With TM, we obtain for SrNiCoSn2 [#129] (-1% (001) biaxial strain) a DOS within ~0.2 eV of EF of 0.898 states/eV per atom.
Calculations on InAl4As4Sb [#119] (+0.8% (001) biaxial strain) with HSE06 yield an out-of-plane strain ε⊥ for the (001) orientation of -0.789 %.
Calculations on hexagonal Y2O3 [#164] (-2.4% strain applied along the [1-100] axis) with mBJ yield a computed energy band gap of 5.57 eV. Measurements on unstrained Y2O3 (cubic, Ia-3) find a band gap of 5.6 eV.
With r2SCAN, we obtain for Ta2W3TiC6 [#99] a DOS within ~0.4 eV of EF of 0.383 states/eV per atom.
With LDA, we obtain for Ni5AlSe2 [#139] a mean atomic volume of 13.6 Å3/atom.
With PET-OMat-S (machine-learned potential), we obtain for Ag2MgSnS4 [#121] an enthalpy of formation of -0.55 eV per atom.
With MS-PBEl, we obtain for HfV2WO10 [P4] (at 10 GPa) an optical transition energy (median) of 5.869 eV.
With PBEsol, we obtain for MnFe2Pt2Ni [#123] (remark: not the ground state) a magnetic moment per atom of 1.75 Bohr magnetons per atom.
Calculations on MnPd8 [#139] (ferromagnetically ordered) with PBEsol yield a cell parameter a of 8.204 Å, a lattice constant c of 3.862 Å, a density of 11.58 g/cc and an avg. NN distance rNN of 2.707 Å.
Calculations on CsUAuTe3 [#63] (+2.4% (010) biaxial strain) with HSE06 yield a magnetic moment per atom of 0.33 Bohr magnetons per atom.
With PBEsol+DMFT, we obtain for distorted-rutile NbO2 [#88] a long-time d-shell moment in the paramagnet (maximum over sites) of 0.046 μ_B and a max. instantaneous d moment of 1.397 μ_B.
With HSE06+D3(BJ), we obtain for MoTaS4 [#59] an enthalpy of formation of -1.17 eV per atom.